compound; case; functional; remark; result
GB diffusion of O in the Σ5 (210)[001] symmetric tilt GB of fcc Au; -; PBEsol; the same calculation in r2SCAN missed its lab check; "energy difference between substitutional O and the most stable state of O there 0.05 eV; relative energy of interstitial O, referenced to the most stable O state there 0.00 eV"
O diffusion along the coincidence interface of Ir(111) with Ta-terminated WC-type TaN(0001); matched at 16:13 surface cells, rotated by 13.9°, TaN strained by 2.7% and 2.7%; RPBE; "the same calculation in r2SCAN missed its lab check; an idealized interface"; "energy difference between substitutional O and the most stable state of O there 1.10 eV; relative energy of interstitial O, referenced to the most stable O state there 0.00 eV"
GB diffusion of O in the Σ5 (310)[001] symmetric tilt GB of fcc Ag; -; RPBE; the same calculation in r2SCAN missed its lab check; "energy difference between substitutional O and the most stable state of O there 0.30 eV; relative energy of interstitial O, referenced to the most stable O state there 0.00 eV"
O transport along the (10-12)/[1-210] symmetric tilt grain boundary in hexagonal close-packed Ti; -; PBEsol; the same calculation in r2SCAN missed its lab check; energy difference between substitutional O and the most stable state of O there 1.98 eV